DFT results

formula; symmetry; system; experiment; functional; result
As5Bi3Te6; Pm; (001) plane strained biaxially by -1%; -; r²SCAN; "cell length a 7.150 Å; unit cell dimension b 4.142 Å; c-axis lattice parameter 14.58 Å; ρ 6.918 g/cm3; mean nearest-neighbor separation 2.772 Å; d_min(Bi–first shell) 2.776 Å"
Sn4Ge3Si3; Imm2; -3% biaxial strain in the (001) plane; -; r²SCAN; "cell length a 4.071 Å; unit cell dimension b 4.092 Å; c-axis lattice parameter 30.64 Å; ρ 5.055 g/cm3; mean nearest-neighbor separation 2.515 Å; d_min(Si–first shell) 2.405 Å"
La2ScSe6Ti; Fm-3m; external pressure of 1 GPa; -; GGA-PBEsol; "cell length a 9.880 Å; ρ 5.816 g/cm3; mean nearest-neighbor separation 2.652 Å; average distance from the Ti site to its 6 nearest neighbors 2.432 Å"
Co2PdSiO4; Fmm2; +3% biaxial strain in the (001) plane; -; r²SCAN; "cell length a 6.803 Å; c-axis lattice parameter 8.154 Å; ρ 5.541 g/cm3; mean nearest-neighbor separation 1.807 Å; d_min(O–first shell) 1.635 Å; largest O–ligand distance in the first coordination shell 1.644 Å"
S2Ta; R-3m; -; "a = 3.34, c = 35.94 Å (delta); S2Ta (hexagonal, P63/mmc): density = 6.86 g/cm³"; r2SCAN+D3(BJ); "cell length a 3.363 Å; c-axis lattice parameter 35.87 Å; ρ 6.951 g/cm3; mean nearest-neighbor separation 2.465 Å; d_min(S–first shell) 2.465 Å; largest S–ligand distance in the first coordination shell 2.465 Å"
TaCoNi2; Amm2; +3% biaxial strain in the (001) plane; -; r²SCAN; "cell length a 4.273 Å; unit cell dimension b 5.341 Å; c-axis lattice parameter 8.614 Å; ρ 12.07 g/cm3; mean nearest-neighbor separation 2.468 Å; d_min(Ni–first shell) 2.450 Å"
Co2Cu4Pt; P1; -; -; r²SCAN; "cell length a 4.400 Å; unit cell dimension b 4.485 Å; c-axis lattice parameter 4.498 Å; ρ 11.14 g/cm3; mean nearest-neighbor separation 2.507 Å"
CrPt9Ag2; P4/mmm; no spin; -; GGA-PBEsol; "cell length a 3.898 Å; c-axis lattice parameter 11.76 Å; ρ 18.81 g/cm3; mean nearest-neighbor separation 2.718 Å"